Relaxed structures from a DFT study of pyridine adsorbed on fluorinated anatase TiO2(001), with 4.7 terminal F per nm²

They can include metastable forms and reference structures, such as a clean host or a free molecule. Learned potentials proposed many of the starting structures, and made any amorphous part.

A slab (C5F12H5NO66Ti36), relaxed in r2SCAN+rVV10 with the first 57 atoms held:
125
Lattice="11.3252 0 0 0 11.3252 0 0 0 31" pbc="T T F"
F 3.768 4.335 5.008
F 7.544 4.325 5
F 11.319 4.337 5.009
F 3.769 6.906 5.009
F 7.546 6.896 5.016
F 11.319 6.907 5.008
O 3.77 1.609 5.82
O 7.545 1.607 5.821
O 11.318 1.609 5.819
O 3.769 9.633 5.819
O 7.543 9.63 5.817
O 11.322 9.633 5.818
Ti 3.769 3.296 6.407
Ti 7.545 3.295 6.405
Ti 11.319 3.296 6.407
Ti 3.769 7.946 6.407
Ti 7.545 7.944 6.408
Ti 11.32 7.946 6.406
Ti 3.769 11.283 6.59
Ti 7.544 11.28 6.59
Ti 11.319 11.283 6.589
O 1.882 3.5 6.858
O 5.658 3.503 6.857
O 9.432 3.503 6.857
O 1.882 7.74 6.858
O 5.657 7.74 6.858
O 9.433 7.743 6.859
O 1.882 11.284 6.949
O 5.657 11.283 6.949
O 9.432 11.28 6.949
O 3.77 3.715 8.383
O 7.545 3.715 8.383
O 11.32 3.714 8.383
O 3.77 7.529 8.384
O 7.545 7.529 8.384
O 11.32 7.528 8.384
O 3.769 11.283 8.504
O 7.545 11.282 8.504
O 11.319 11.285 8.504
Ti 1.884 3.74 8.813
Ti 5.659 3.74 8.813
Ti 9.433 3.74 8.813
Ti 1.882 7.504 8.814
Ti 5.657 7.505 8.814
Ti 9.433 7.505 8.814
Ti 1.882 11.285 8.899
Ti 5.657 11.286 8.899
Ti 9.432 11.286 8.899
O 1.883 5.622 9.229
O 5.657 5.622 9.229
O 9.433 5.622 9.229
O 1.882 1.847 9.27
O 5.657 1.847 9.27
O 9.431 1.847 9.27
O 1.881 9.396 9.271
O 5.657 9.396 9.271
O 9.433 9.396 9.272
O 1.838 3.743 10.8
O 5.696 3.742 10.8
O 9.427 3.74 10.805
O 1.876 7.497 10.845
O 5.658 7.498 10.845
O 9.433 7.501 10.849
O 1.872 11.291 10.86
O 5.669 11.291 10.858
O 9.432 11.287 10.857
Ti 1.877 1.863 11.191
Ti 5.66 1.863 11.193
Ti 9.43 1.866 11.192
Ti 1.872 5.625 11.257
Ti 5.656 5.625 11.256
Ti 9.423 5.629 11.255
Ti 1.915 9.37 11.294
Ti 5.63 9.37 11.293
Ti 9.436 9.378 11.288
O 7.549 1.849 11.59
O 11.313 1.85 11.59
O 3.768 1.901 11.568
O 3.763 5.525 11.631
O 7.547 5.579 11.689
O 11.304 5.572 11.691
O 3.773 9.445 11.659
O 7.551 9.415 11.721
O 11.321 9.419 11.721
O 1.876 1.91 13.146
O 5.661 1.896 13.145
O 9.43 1.883 13.156
O 9.422 5.448 13.232
O 1.86 5.504 13.236
O 5.664 5.503 13.234
O 1.889 9.542 13.259
O 5.659 9.549 13.257
O 9.439 9.594 13.258
Ti 3.768 1.925 13.463
Ti 7.542 1.858 13.492
Ti 11.32 1.862 13.49
Ti 3.766 5.451 13.621
F 3.756 7.429 13.598
Ti 7.545 5.213 13.67
Ti 11.306 5.209 13.663
Ti 0.006 9.823 13.678
Ti 7.541 9.82 13.679
Ti 3.777 9.705 13.764
O 3.768 0.163 14.045
O 3.784 3.67 14.084
O 0.013 0.199 14.24
O 7.533 0.198 14.245
O 7.526 3.531 14.26
O 11.316 3.531 14.256
F 7.52 6.193 15.129
F 11.286 6.222 15.104
F 0.033 8.819 15.124
F 7.559 8.803 15.106
H 2.089 7.156 15.535
F 3.787 9.234 15.474
N 3.7 5.876 15.742
H 5.317 4.644 16.111
C 2.79 6.725 16.236
C 4.609 5.328 16.563
C 2.745 7.043 17.582
C 4.645 5.625 17.911
H 1.986 7.727 17.935
C 3.692 6.493 18.43
H 5.408 5.182 18.536
H 3.697 6.74 19.485

A slab (C5F12H5NO66Ti36), relaxed in r2SCAN+rVV10 with the first 57 atoms held:
125
Lattice="11.3252 0 0 0 11.3252 0 0 0 31" pbc="T T F"
F 3.768 4.335 5.008
F 7.544 4.325 5
F 11.319 4.337 5.009
F 3.769 6.906 5.009
F 7.546 6.896 5.016
F 11.319 6.907 5.008
O 3.77 1.609 5.82
O 7.545 1.607 5.821
O 11.318 1.609 5.819
O 3.769 9.633 5.819
O 7.543 9.63 5.817
O 11.322 9.633 5.818
Ti 3.769 3.296 6.407
Ti 7.545 3.295 6.405
Ti 11.319 3.296 6.407
Ti 3.769 7.946 6.407
Ti 7.545 7.944 6.408
Ti 11.32 7.946 6.406
Ti 3.769 11.283 6.59
Ti 7.544 11.28 6.59
Ti 11.319 11.283 6.589
O 1.882 3.5 6.858
O 5.658 3.503 6.857
O 9.432 3.503 6.857
O 1.882 7.74 6.858
O 5.657 7.74 6.858
O 9.433 7.743 6.859
O 1.882 11.284 6.949
O 5.657 11.283 6.949
O 9.432 11.28 6.949
O 3.77 3.715 8.383
O 7.545 3.715 8.383
O 11.32 3.714 8.383
O 3.77 7.529 8.384
O 7.545 7.529 8.384
O 11.32 7.528 8.384
O 3.769 11.283 8.504
O 7.545 11.282 8.504
O 11.319 11.285 8.504
Ti 1.884 3.74 8.813
Ti 5.659 3.74 8.813
Ti 9.433 3.74 8.813
Ti 1.882 7.504 8.814
Ti 5.657 7.505 8.814
Ti 9.433 7.505 8.814
Ti 1.882 11.285 8.899
Ti 5.657 11.286 8.899
Ti 9.432 11.286 8.899
O 1.883 5.622 9.229
O 5.657 5.622 9.229
O 9.433 5.622 9.229
O 1.882 1.847 9.27
O 5.657 1.847 9.27
O 9.431 1.847 9.27
O 1.881 9.396 9.271
O 5.657 9.396 9.271
O 9.433 9.396 9.272
O 1.889 3.739 10.81
O 5.657 3.742 10.804
O 9.423 3.739 10.808
O 1.891 7.506 10.845
O 5.657 7.501 10.85
O 9.428 7.506 10.845
O 1.927 11.286 10.851
O 5.662 11.29 10.857
O 9.393 11.287 10.852
Ti 1.887 1.87 11.191
Ti 5.659 1.868 11.192
Ti 9.428 1.871 11.192
Ti 1.845 5.629 11.278
Ti 5.654 5.621 11.271
Ti 9.462 5.629 11.277
Ti 1.895 9.374 11.273
Ti 5.665 9.369 11.273
Ti 9.429 9.374 11.273
O 11.32 1.823 11.567
O 3.776 1.88 11.589
O 7.54 1.881 11.59
O 11.316 5.566 11.641
O 0.001 9.479 11.645
O 3.767 5.58 11.702
O 7.539 5.583 11.703
O 3.787 9.43 11.708
O 7.541 9.424 11.708
O 1.887 1.823 13.147
O 9.428 1.835 13.146
O 5.658 1.861 13.156
O 5.65 5.417 13.234
O 1.873 5.477 13.238
O 9.433 5.473 13.237
O 1.907 9.504 13.26
O 9.422 9.507 13.259
O 5.667 9.558 13.259
Ti 11.321 1.793 13.46
Ti 3.769 1.859 13.49
Ti 7.547 1.862 13.492
F 0.008 7.577 13.6
Ti 11.323 9.578 13.629
Ti 3.757 5.208 13.659
Ti 7.55 5.211 13.661
Ti 3.785 9.82 13.683
Ti 7.543 9.815 13.691
Ti 11.312 5.34 13.759
O 11.32 3.553 14.042
O 11.306 0.036 14.066
O 3.776 0.185 14.239
O 7.558 0.185 14.244
O 3.747 3.519 14.254
O 7.561 3.52 14.258
F 3.737 6.263 15.07
F 7.524 6.279 15.051
F 3.801 8.862 15.161
F 7.574 8.887 15.184
F 11.307 5.791 15.475
H 1.675 7.86 15.522
N 0.077 9.153 15.747
H 9.8 10.399 16.134
C 0.994 8.306 16.233
C 10.517 9.72 16.581
C 1.072 8.013 17.583
H 1.836 7.331 17.929
C 10.516 9.451 17.935
C 0.153 8.587 18.445
H 9.774 9.912 18.571
H 0.18 8.364 19.505

A slab (C5F12H5NO66Ti36), relaxed in r2SCAN+rVV10 with the first 57 atoms held:
125
Lattice="11.3252 0 0 0 11.3252 0 0 0 31" pbc="T T F"
F 3.768 4.335 5.008
F 7.544 4.325 5
F 11.319 4.337 5.009
F 3.769 6.906 5.009
F 7.546 6.896 5.016
F 11.319 6.907 5.008
O 3.77 1.609 5.82
O 7.545 1.607 5.821
O 11.318 1.609 5.819
O 3.769 9.633 5.819
O 7.543 9.63 5.817
O 11.322 9.633 5.818
Ti 3.769 3.296 6.407
Ti 7.545 3.295 6.405
Ti 11.319 3.296 6.407
Ti 3.769 7.946 6.407
Ti 7.545 7.944 6.408
Ti 11.32 7.946 6.406
Ti 3.769 11.283 6.59
Ti 7.544 11.28 6.59
Ti 11.319 11.283 6.589
O 1.882 3.5 6.858
O 5.658 3.503 6.857
O 9.432 3.503 6.857
O 1.882 7.74 6.858
O 5.657 7.74 6.858
O 9.433 7.743 6.859
O 1.882 11.284 6.949
O 5.657 11.283 6.949
O 9.432 11.28 6.949
O 3.77 3.715 8.383
O 7.545 3.715 8.383
O 11.32 3.714 8.383
O 3.77 7.529 8.384
O 7.545 7.529 8.384
O 11.32 7.528 8.384
O 3.769 11.283 8.504
O 7.545 11.282 8.504
O 11.319 11.285 8.504
Ti 1.884 3.74 8.813
Ti 5.659 3.74 8.813
Ti 9.433 3.74 8.813
Ti 1.882 7.504 8.814
Ti 5.657 7.505 8.814
Ti 9.433 7.505 8.814
Ti 1.882 11.285 8.899
Ti 5.657 11.286 8.899
Ti 9.432 11.286 8.899
O 1.883 5.622 9.229
O 5.657 5.622 9.229
O 9.433 5.622 9.229
O 1.882 1.847 9.27
O 5.657 1.847 9.27
O 9.431 1.847 9.27
O 1.881 9.396 9.271
O 5.657 9.396 9.271
O 9.433 9.396 9.272
O 1.918 3.742 10.801
O 5.649 3.74 10.805
O 9.389 3.742 10.8
O 1.882 7.498 10.845
O 5.656 7.501 10.85
O 9.424 7.497 10.846
O 1.894 11.29 10.858
O 5.656 11.287 10.857
O 9.42 11.291 10.86
Ti 1.884 1.864 11.192
Ti 5.654 1.866 11.192
Ti 9.426 1.865 11.192
Ti 1.879 5.626 11.256
Ti 5.646 5.628 11.255
Ti 9.42 5.626 11.257
Ti 1.854 9.372 11.293
Ti 5.66 9.377 11.288
Ti 9.465 9.372 11.294
O 3.773 1.849 11.59
O 7.537 1.852 11.59
O 11.317 1.898 11.568
O 11.311 5.527 11.631
O 3.768 5.579 11.69
O 7.526 5.571 11.689
O 3.775 9.416 11.721
O 7.545 9.42 11.72
O 11.322 9.445 11.66
O 1.885 1.896 13.145
O 9.425 1.907 13.147
O 5.654 1.883 13.156
O 5.644 5.445 13.232
O 1.886 5.503 13.235
O 9.406 5.508 13.235
O 1.883 9.546 13.258
O 9.438 9.539 13.26
O 5.663 9.59 13.259
Ti 3.766 1.858 13.492
Ti 7.544 1.861 13.49
Ti 11.317 1.92 13.462
Ti 11.315 5.45 13.621
F 11.31 7.432 13.599
Ti 3.767 5.212 13.672
Ti 7.529 5.208 13.661
Ti 3.765 9.819 13.68
Ti 7.555 9.822 13.678
Ti 0.001 9.699 13.765
O 11.319 0.16 14.044
O 0.007 3.669 14.079
O 3.757 0.197 14.244
O 7.561 0.197 14.239
O 3.749 3.529 14.261
O 7.542 3.53 14.256
F 3.742 6.194 15.129
F 7.501 6.221 15.102
F 3.784 8.805 15.109
F 7.583 8.819 15.127
H 9.627 7.19 15.487
F 0.006 9.232 15.477
N 11.198 5.87 15.741
H 1.446 4.597 16.158
C 10.283 6.729 16.21
C 0.73 5.285 16.592
C 10.177 7.015 17.56
C 0.703 5.548 17.947
H 9.414 7.705 17.892
C 11.067 6.422 18.44
H 1.424 5.071 18.598
H 11.019 6.639 19.5

A slab (C5F12H5NO66Ti36), relaxed in r2SCAN+rVV10 with the first 57 atoms held:
125
Lattice="11.3252 0 0 0 11.3252 0 0 0 31" pbc="T T F"
F 3.768 4.335 5.008
F 7.544 4.325 5
F 11.319 4.337 5.009
F 3.769 6.906 5.009
F 7.546 6.896 5.016
F 11.319 6.907 5.008
O 3.77 1.609 5.82
O 7.545 1.607 5.821
O 11.318 1.609 5.819
O 3.769 9.633 5.819
O 7.543 9.63 5.817
O 11.322 9.633 5.818
Ti 3.769 3.296 6.407
Ti 7.545 3.295 6.405
Ti 11.319 3.296 6.407
Ti 3.769 7.946 6.407
Ti 7.545 7.944 6.408
Ti 11.32 7.946 6.406
Ti 3.769 11.283 6.59
Ti 7.544 11.28 6.59
Ti 11.319 11.283 6.589
O 1.882 3.5 6.858
O 5.658 3.503 6.857
O 9.432 3.503 6.857
O 1.882 7.74 6.858
O 5.657 7.74 6.858
O 9.433 7.743 6.859
O 1.882 11.284 6.949
O 5.657 11.283 6.949
O 9.432 11.28 6.949
O 3.77 3.715 8.383
O 7.545 3.715 8.383
O 11.32 3.714 8.383
O 3.77 7.529 8.384
O 7.545 7.529 8.384
O 11.32 7.528 8.384
O 3.769 11.283 8.504
O 7.545 11.282 8.504
O 11.319 11.285 8.504
Ti 1.884 3.74 8.813
Ti 5.659 3.74 8.813
Ti 9.433 3.74 8.813
Ti 1.882 7.504 8.814
Ti 5.657 7.505 8.814
Ti 9.433 7.505 8.814
Ti 1.882 11.285 8.899
Ti 5.657 11.286 8.899
Ti 9.432 11.286 8.899
O 1.883 5.622 9.229
O 5.657 5.622 9.229
O 9.433 5.622 9.229
O 1.882 1.847 9.27
O 5.657 1.847 9.27
O 9.431 1.847 9.27
O 1.881 9.396 9.271
O 5.657 9.396 9.271
O 9.433 9.396 9.272
O 1.88 3.74 10.813
O 5.659 3.742 10.805
O 9.438 3.74 10.812
O 1.882 7.507 10.847
O 5.661 7.499 10.848
O 9.433 7.507 10.847
O 1.93 11.286 10.849
O 5.656 11.29 10.855
O 9.389 11.286 10.85
Ti 1.885 1.872 11.196
Ti 5.657 1.867 11.197
Ti 9.432 1.872 11.197
Ti 1.849 5.629 11.287
Ti 5.659 5.617 11.277
Ti 9.467 5.628 11.287
Ti 1.924 9.376 11.264
Ti 5.659 9.366 11.262
Ti 9.394 9.375 11.265
O 11.322 1.808 11.577
O 3.774 1.886 11.595
O 7.541 1.882 11.592
O 3.768 5.59 11.707
O 7.548 5.587 11.706
O 11.32 5.584 11.667
O 3.787 9.424 11.689
O 7.532 9.43 11.69
O 11.322 9.495 11.661
O 9.429 1.816 13.149
O 1.887 1.808 13.15
O 5.658 1.844 13.156
O 5.659 5.395 13.229
O 1.875 5.457 13.246
O 9.44 5.455 13.245
O 1.916 9.495 13.235
O 5.66 9.539 13.246
O 9.402 9.485 13.239
Ti 11.323 1.749 13.475
Ti 3.768 1.847 13.5
Ti 7.548 1.845 13.496
Ti 11.324 9.555 13.556
Ti 3.761 5.197 13.666
Ti 7.555 5.193 13.667
F 11.316 7.647 13.717
Ti 3.786 9.801 13.684
Ti 7.537 9.8 13.686
Ti 11.32 5.28 13.78
O 11.305 0 14.038
O 11.319 3.518 14.072
O 3.779 0.164 14.239
O 7.545 0.164 14.243
O 3.753 3.505 14.256
O 7.564 3.501 14.258
F 7.542 6.249 15.065
F 3.78 6.261 15.057
F 3.772 8.844 15.157
F 7.527 8.833 15.152
F 11.313 5.802 15.469
H 1.252 8.228 15.909
H 10.072 8.093 16.026
C 0.658 9.088 16.199
C 10.59 9.01 16.283
H 2.361 10.364 16.54
C 1.28 10.28 16.58
C 9.893 10.126 16.734
H 8.815 10.108 16.822
N 0.619 0.029 17.008
C 10.614 11.263 17.081
H 10.097 0.823 17.442
